Simulation summary

PbSiP2 [I-42d] | RPA@r2SCAN | formation energy: -0.04 eV per atom
ScSb3Se2Te4 [R3m] | r2SCAN+D3(BJ) | formation energy: -0.53 eV per atom
Pb4S2SeTe [I-42m] | MACE-MPA-0 (machine-learned potential) | formation energy: -0.35 eV per atom
Zn5Hg3S7Se [P3m1] | optB88-vdW (remark: doubtful: it includes the strain energy of another functional's geometry) | formation energy: -0.59 eV per atom
CuPt [P4/nmm] | TM | formation energy: -0.09 eV per atom
ZnCd3SeTe3 [Pmm2] | DFT (PBEsol) | formation energy: -0.43 eV per atom
gallium arsenate [I-4] | r2SCAN meta-GGA | formation energy: -1.64 eV per atom [experiment: GaAsO4 (P3121): formation enthalpy = -240.6 kcal/mol (298 K)]
PtRh2Mo3 [P4/mmm] | DFT (PBEsol) | formation energy: -0.24 eV per atom